Simulation summary

Task: estimate the DFT-r2SCAN result for a Zn atom (bonded to 5 O; to 4 O without the defect; 2.45 Å from the defect) at interstitial H (charge -1; as a hydroxyl; nearest metals Zn at 2.4 Å, Zn at 2.5 Å, Zn at 2.5 Å, Ga at 2.7 Å and In at 2.8 Å) in a-InGaZnO (In:Ga:Zn = 5:1:6) (remark: not checked against measurements; a learned potential made the glass; it may ionize in a larger cell; metals trap two of the electrons, and in HSE06 such forms are almost never as stable as charge +1; includes a lasting rearrangement of the glass; without the cell's charged background, about 0.2 eV higher per unit of positive charge; with the core hole its sign may differ).
Answer: initial-state contribution to the Zn 1s binding energy shift from the average over Zn atoms in the defect-free film -0.17 eV and ΔEB(Zn 1s, initial state) with respect to the same site in the defect-free cell -0.50 eV